Simulation summary

compound, symmetry, system, method, remark, result
a-SiO2 with an OH site density of 4.1 sites/nm², -, "reaction C2H3O2* + H* → AcOH at a full inhibitor layer of acetic acid (bound by AcOH + OH* → C2H3O2* + H2O; 3.4 per nm²), A = 1.45 nm² per cell", HSE06-D3(BJ)//r2SCAN+rVV10, r2SCAN+rVV10 missed its lab check on layers' densities and losses; one patch of a glass that a learned potential made; the slab has a lower form, activation barrier 1.57 eV; reaction energy (to the adsorbed products) 0.88 eV; reaction energy (to the separated products) 1.64 eV; desorption energy of the gaseous product 0.76 eV
an adlayer of atomic B on Ni(111), -, 0.85 nm² cell, RPBE//rev-vdW-DF2, "not checked against measurements; the surface itself rearranges; may be far too high, as forms that rebuild the surface were set aside; the thin slab's top layer has slid", "mean formation energy per adsorbate (15.3 per nm², against BH3(g) and H2(g)) -0.98 eV"
an extra Cu atom in organosilicate glass (SiCOH) with two methyl groups to three Si, -, "charge 0, mean over cells' lowest sites", DD-PBE0 on r2SCAN geometries, not checked against measurements; the glass is a bond-switching model, solution energy (against a free Cu atom) 0.35 eV
gaseous WF3(OH), -, name: trifluoro(hydroxo)tungsten, PBE0-D3(BJ)//ωB97X-D3(BJ), -, electronic energy of the triplet relative to the singlet 0.36 eV
IrZr, "Cmcm, #63", "structure optimized with r2SCAN, axes chosen so that b > c > a", HSE06 + Boltzmann transport with a constant mean free path, the same calculation in r2SCAN missed its lab check; a component's sign depends on the scattering that is assumed; so anisotropic that a polycrystal's value can lie far from the mean, ordinary weak-field Hall coefficient at 295 K (negative if electron-like) (field along a) 13.9 ×10⁻¹⁰ m³/C; ordinary weak-field Hall coefficient at 295 K (negative if electron-like) (field along b) 1.57 ×10⁻¹⁰ m³/C; ordinary weak-field Hall coefficient at 295 K (negative if electron-like) (field along c) 3.99 ×10⁻¹⁰ m³/C; ordinary weak-field Hall coefficient at 295 K (negative if electron-like) (averaged over directions) 6.48 ×10⁻¹⁰ m³/C
Si(110) with a monolayer of F (one on each outermost Si atom), -, "etch step (*Si)(*SiF)2SiF + H2O(g) + H2O(g) → (*Si)(*SiF)2Si(OH) + HF(g) + H2O(g) (H2O replacing F, with a second H2O as the proton's relay), simulation cell of 1.25 nm²", transition-state theory on rev-vdW-DF2//r2SCAN+rVV10, r2SCAN+rVV10 missed its lab check on barriers; a higher saddle may lie on the way; the products lie above the transition state, "log10 of the rate constant of crossing the barrier in s⁻¹ (from the adsorbed state, 25 °C) -1.1; log10 of the rate constant of crossing the barrier in s⁻¹ (from the adsorbed state, 250 °C) 4.4; log10 of the rate constant of crossing the barrier in s⁻¹ (from the adsorbed state, 600 °C) 7.4"
bare W(110), -, "reaction Hf(NMe2)4 → C8H23HfN4* + H* (by C-H scission; Hf(NMe2)4 = tetrakis(dimethylamido)hafnium) at a full inhibitor layer of 3-hexyne (bound by hexyne → C6H9* + ½ H2; 3.4 per nm²), less one molecule per cell,, 1.48 nm² cell, gas at 10 Pa", transition-state theory on r2SCAN+rVV10, not checked against measurements; assumes that the H is carried off; with estimated vibrations, "log10 of the net rate per site in s⁻¹, ignoring competing reactions (150 °C) -3.3; log10 of the net rate per site in s⁻¹, ignoring competing reactions (250 °C) -4.0; log10 of the net rate per site in s⁻¹, ignoring competing reactions (350 °C) -4.4"
"O_i defect in amorphous In-Ga-Zn oxide, cation ratio In:Ga:Zn = 2:3:1", -, "peroxide-type site, coordination in charge state 0: O_a (Ga 1.94 Å, In 2.12 Å), O_b (Ga 2.00 Å, In 2.61 Å), Fermi level: CBM, reference: ½O2", DD-PBE0, "a learned potential made the glass; not checked against measurements, and a related check on crystals missed; one site in one model", formation energy (charge 0) 1.17 eV
"SiOCN (amorphous, 11 at% H, model formula Si40O40N18C10H14)", -, "reaction Si-N + NH3 → Si-NH2 + H-N of one molecule with one Si-N bond, at one 1.73 Å bond picked as typical, with the attacked Si bonded to 2 O, 1 N and 1 C, and the leaving N to 3 Si at angles of 116° and 118° to the bond, before the molecule comes", r2SCAN+rVV10, the glass is a bond-switching model, Bader charge of the attacked Si 3.09 e; Bader charge of the leaving N -2.32 e
molybdenum disilicide, "I4/mmm, #139", "C11b-type, sheared along [100] on the (010) plane, remaining stresses relaxed to zero", DFT (PBEsol), not checked against measurements; in r2SCAN an instability sets in before the peak, engineering shear strain at the peak stress 28 %
anatase polymorph of TiO2 doped substitutionally with 1 Lu (for Ti) and interstitially with 1 H per 8 formula units, -, "configuration: lowest energy found, stress: zero, space group: Cm, axes: ideal anatase with a ≤ b", DFT-LDA, not checked against measurements, lattice constant a 3.750 Å; lattice constant b 3.772 Å; lattice constant c 9.811 Å; volume per formula unit 34.69 Å³; largest deviation of a cell angle from 90° 0.3 degrees
Os + OH⁻ dissociation channel of gaseous Os(OH)⁻, -, -, ωB97M-V//ωB97X-D3(BJ), "not checked against measurements; includes a large, rough spin-orbit shift", dissociation energy at 0 K 2.93 eV
the gas-phase dissociation TiHCl2 → TiCl2 + H, -, -, B2GP-PLYP-D3(BJ)//ωB97X-D3(BJ), not checked against measurements, bond dissociation energy at 0 K 2.34 eV
amorphous In-Ga-Zn oxide (In:Ga:Zn = 10:1:1), -, "In atom (bonded to 5 O; 2.95 Å from the defect) at interstitial H (charge -1; as H on metal; nearest metals In at 1.8 Å, In at 2.1 Å, In at 2.9 Å, In at 2.9 Å and In at 3.2 Å)", LAK on r2SCAN geometries, "such values missed their lab check, which had only other elements; a learned potential made the glass; usually not the lowest form at this charge", quadrupole coupling C_Q of ¹¹⁵In 144 MHz
gaseous TeMe(CF3), -, -, PBE0-D3(BJ), -, dipole moment 2.32 D; HOMO energy -6.56 eV; calculated HOMO-LUMO gap 5.20 eV; zero-point energy 132.7 kJ/mol; standard entropy at 298 K 367 J/(mol K); harmonic wavenumber of the strongest infrared band 1114 cm-1
Ge-H bond cleavage in Ge(SiH3)(OH)2-H (SiGe cluster model) by aqueous HF2⁻, -, "3 extra explicit H2O, [etchant] = 1 M, associative pathway", ωB97M-V/SMD//B3LYP-D4, this method missed its lab check; ωB97M-V's barriers for Ge and SiGe are far above those from measured etch rates, gas-phase electronic part of the Gibbs energy barrier at 25 °C -22.4 kJ/mol; continuum solvation part of the Gibbs energy barrier at 25 °C 70.3 kJ/mol; zero-point part of the Gibbs energy barrier at 25 °C 5.2 kJ/mol; thermal enthalpy part of the Gibbs energy barrier at 25 °C -1.0 kJ/mol; entropic (-TΔS) part of the Gibbs energy barrier at 25 °C 55.6 kJ/mol
charge-compensated Al/Ge co-doped polar orthorhombic Hf0.5Zr0.5O2 (Pca2_1) with Al on 6.25% and Ge on 3.12% of cation sites and vacancies on 1.56% of O sites, -, "cell and ions relaxed to zero stress, single Zr15Hf14Al2GeO63 SQS cell", DFT-LDA, "not checked against measurements; uncertain, as one strain is very soft", Hill bulk modulus 218 GPa; Hill shear modulus 92 GPa
the reaction Al(CH3)2(Cp)* → Al(CH3)(Cp)* + CH3* on Al/Sc-terminated Al3Sc(111), -, -, rev-vdW-DF2, this method puts whole depositions too far uphill, reaction energy (each species adsorbed separately) -0.05 eV
cobalt monosilicide, "P213, #198", "free-standing (110) nanofilm (thickness 0.62 nm), 12 atomic planes, top and bottom surfaces Si-terminated, each truncated 0.58 Å outside the adjacent Co/Si plane", r2SCAN meta-GGA, "magnetic here, unlike the bulk, perhaps spuriously; functionals differ widely on its moments", density of states at the Fermi level 0.143 states/(eV atom)
monoclinic (P21/c) Hf0.5Zr0.5O2 with Lu on 6.25% of the cation sites and compensating vacancies on 1.56% of the O sites, -, "clamped to the polar phase's (111) plane at 0% biaxial strain, in its own lowest orientation, one quasi-random Hf15Zr15Lu2O63 cell", r2SCAN+rVV10, the monoclinic phase is strongly distorted, volume per cation site 35.39 Å³; mean in-plane stress (positive if tensile) 3.2 GPa
a-Ga-Zn-O (cation ratio Ga:Zn = 1:5), -, "Zn atom (neighbours O at 1.88 and 1.92 Å; nearest metal Zn at 2.70 Å; 1.5 Å from the defect) with the most spin in its sphere at an O vacancy (charge +1; the missing O was bonded to 1 Ga and 2 Zn; nearest metals Zn at 1.5 Å, Zn at 1.8 Å, Ga at 2.9 Å, Zn at 3.0 Å and Zn at 3.5 Å)", LAK on r2SCAN geometries, a learned potential made the glass; it may ionize in a larger cell; this form is never the stable one in HSE06, net s spin on the atom (in its PAW sphere) 0.109 electrons; net p spin on the atom (in its PAW sphere) 0.064 electrons; net d spin on the atom (in its PAW sphere) -0.002 electrons
(001)-oriented monoclinic HfO2 on amorphous SiO2, -, "interstitial Hf (charge +4; 1.4 Å into the amorphous SiO2 from the interface; nearest its centre are Hf at 0.0 Å, O at 1.9 Å and O at 2.0 Å) in a stack", PBEsol on HSE06 geometries, atoms' shifts narrowly missed their lab check; one small model of the interface; includes a wider rearrangement of the stack; atoms move off their sites, "initial-state O 1s binding-energy shift caused by the defect (one atom 3.7 Å from the defect's centre) 1.14 eV; initial-state O 1s binding-energy shift caused by the defect (one atom 3.8 Å from the defect's centre) 1.32 eV; initial-state O 1s binding-energy shift caused by the defect (one atom 3.9 Å from the defect's centre, the lower in value of 2 sorts there) 0.67 eV; initial-state O 1s binding-energy shift caused by the defect (one atom 3.9 Å from the defect's centre, the higher in value of 2 sorts there) 0.96 eV"
monoclinic HfO2 (P21/c) with uncompensated O vacancies on 1.56% of O sites, -, "Hf32O63 cell, energetically most favorable orientation of this phase when held to the polar phase's (001) plane at -2% equibiaxial strain", r2SCAN+rVV10, -, mean Bader charge of Hf 2.67 e; mean Bader charge of O -1.36 e
bare Mo(110), -, "MoO2Cl2 adsorbed on a full inhibitor layer of hexanethiol (bound by HexSH → C6H13* + S* + ½ H2; 2.6 per nm²), less one molecule per cell,, 1.54 nm² cell", rev-vdW-DF2//r2SCAN+rVV10, "not checked against measurements; the inhibitors move aside, over an unknown barrier", molecular adsorption energy (negative if bound) -4.15 eV
surface reaction RhCl(PF3)2(ads) + Al(CH3)2(ads) → Al(CH3)2Cl(ads) + Rh(PF3)2(ads) on Al/Rh-terminated RhAl(110), -, -, harmonic transition-state theory on rev-vdW-DF2, "this method missed its lab check on barriers; only an estimate, as no saddle converged", "log10 of the backward rate constant in s⁻¹ (300 °C, per site at unit coverages) 5.7"
"V_O defect in amorphous In-Ga-Zn oxide, In/Ga/Zn = 1/3/6", -, "structure 5, 154 atoms per cell", HISS, a learned potential made the glass; not checked against measurements, "transition level below conduction band (+2/0, between each charge's most stable site) 0.35 eV"
gas-phase reaction NiCl2 + H2 → NiHCl + HCl, -, -, r2SCAN-D4//PBE0-D3(BJ), not checked against measurements; the program warned about an electronic state, reaction enthalpy at 298 K 150.3 kJ/mol
gas-phase reaction MoOF4 + Si(NH2)(OSiH3)3 → Mo(OSi(OSiH3)3)(NH2)F4, -, second reactant: a molecular model of an amino group on oxide; surface modeled: silicon oxynitride, transition-state theory with Eckart tunneling on ωB97M-V//ωB97X-D3(BJ), not checked against measurements, "log10 of the rate constant in cm³ molecule⁻¹ s⁻¹ (100 °C, high-pressure limit) -29.5; log10 of the rate constant in cm³ molecule⁻¹ s⁻¹ (200 °C, high-pressure limit) -26.8; log10 of the rate constant in cm³ molecule⁻¹ s⁻¹ (300 °C, high-pressure limit) -25.0; log10 of the rate constant in cm³ molecule⁻¹ s⁻¹ (400 °C, high-pressure limit) -23.7"
N_O defect in amorphous InGaZnO4 with a low mass density of 5.24 g cm⁻³, -, "for E_F at the conduction band minimum and ½N2 and ½O2 reservoirs, at the oxygen site formerly bound to gallium at 1.81 and 1.85 Å and zinc at 2.01 Å", r2SCAN meta-GGA, "a learned potential made the glass; not checked against measurements, and a related check on crystals missed; one site in one model; may include the glass's own relaxation", formation energy (charge +1) 5.68 eV
pristine TiN(100), -, "reaction [C5H7O2]* + Ru(dmbd)(CO)3 → [C5H7O2]Ru(dmbd)(CO)2* + CO (Ru(dmbd)(CO)3 = tricarbonyl(2,3-dimethylbutadiene)ruthenium) at a full inhibitor layer of acetylacetone (enol) (bound by Hacac → C5H7O2* + ½ H2; 3.4 per nm²), less one molecule per cell,, A = 1.78 nm², P = 10 Pa", transition-state theory on rev-vdW-DF2//r2SCAN+rVV10, "not checked against measurements; from a constrained structure, not a true saddle; its electronic state is in doubt; the final products' energy is unknown; with estimated vibrations", "log10 of the net rate per site in s⁻¹, ignoring competing reactions (150 °C) -35.2; log10 of the net rate per site in s⁻¹, ignoring competing reactions (250 °C) -29.1; log10 of the net rate per site in s⁻¹, ignoring competing reactions (350 °C) -25.0"
pristine RuAl(110), -, "surface Al atom (bonded to 6 Ru and 3 Al, and to F of the adsorbate; level with the adsorbate-free surface's top heavy atom) beside reacted CF2 (split into CF (on Ru) and F (on Al)), adsorbate coverage of 1.00 per nm²", r2SCAN on r2SCAN+rVV10 geometries, other products may be lower, "Bader charge of Al (ground state) 2.10 e; Bader charge of Al (with the core hole, counting its charge) 1.01 e"
I atom loss from gaseous CI2 to form CI, -, -, ωB97M-V//ωB97X-D3(BJ), not checked against measurements, bond dissociation energy at 0 K 1.99 eV